| Compound | Space group | Functional | Lowest zone-centre optic mode frequency (negative when imaginary) [1/cm] |
|---|---|---|---|
| Sn<sub>2</sub>Si<sub>3</sub>Ge<sub>5</sub> | R3m | SevenNet-l3i5 (machine-learned potential) | 36.83 |
| ZrCsCl<sub>3</sub> | P6<sub>3</sub>/mmc | PET-OMat-S (machine-learned potential) | -33.20 |